Simulation summary

With r2SCAN, we obtain for the point defect Ag(Ni) in HfNiSi2 in P4/nmm (1 in 8) a substitution energy E_sub of 2.24 eV.
Calculations on the point defect Zr(Hf) in hafnium diantimonide (HfSb2) in I4/mcm (1 in 8) with GAM yield a D(E) averaged from about 0.4 eV below to about 0.4 eV above EF of 0.412 states/eV per atom.
Calculations on the neutral point defect Va(Cu) in ScNi4Cu in F-43m (24-atom cell, from the pure elements) with LDA (remark: doubtful: it includes the strain energy of another functional's geometry) yield a ΔEf of 1.89 eV.
Calculations on ordered Rb1.5KLi0.5Bi in R-3m with MACE-MPA-0 (machine-learned potential) yield an E_f of -0.37 eV/atom.